Simulation summary

Compound & Symmetry & Functional & Remark & V/N [Å3/atom] \\
\hline
MgSc3Pd2 & P4/mmm & r²SCAN & - & 20 \\
LaRh$_{2}$NiGa$_{4}$ & No. 166 & GGA-PBEsol & - & 17 \\
Zr$_{6}$Ga$_{2}$P & No. 189 & GGA-PBEsol & - & 19 \\
ScCuAlSn & No. 47 & GGA-PBEsol & - & 17 \\
SnSiO4 & Cc & MACE-MPA-0+D3(BJ) (machine-learned potential) & - & 16 \\
Sc5Al3 & I4/mmm & r²SCAN & - & 21 \\
Bi$_{2}$SbTe & No. 166 & PET-MAD-S 1.6 (machine-learned potential) & doubtful: it relaxed to a cell whose proportions differ from the given one's by over 8% & 33 \\
Sr$_{2}$LaAg$_{6}$ & No. 191 & GGA-PBEsol & - & 25 \\
ZrCu$_{2}$Sn & No. 194 & r²SCAN & - & 17 \\
Rh$_{3}$Ga$_{2}$S$_{2}$ & No. 166 & PET-OMat-S (machine-learned potential) & - & 16 \\
Ba$_{4}$PoI$_{4}$ & No. 12 & r²SCAN & - & 48 \\
Sc4In2O & I4/mmm & SevenNet-0 (machine-learned potential) & doubtful: it relaxed to a cell whose proportions differ from the given one's by over 8% & 21 \\